DFT results

optB88-vdW//rev-vdW-DF2 predicts that the surface reaction CCCH2CH2CHO(ads) + O(ads) → CCCH2CH2CO(ads) + OH(ads) on Ir(100) (remark: not checked against measurements) has a reaction energy with each species adsorbed separately of -0.77 eV. optB88-vdW//rev-vdW-DF2 gives the reaction Rh(cod)(Cp)* → Rh(cod)* + (Cp)* on Rh(211) precovered with 11.2 H per nm² (1.78 nm² cell, cod: 1,5-cyclooctadiene) (remark: the same calculation in rev-vdW-DF2 missed its lab check on clean surfaces' barriers; an adsorbate's ring lies on the surface, and has nearly left its metal; the barrier may be too high, as the path starts above the reactants' lowest state) a forward barrier Ea,fwd, referenced to the adsorbed reactant of 1.02 eV.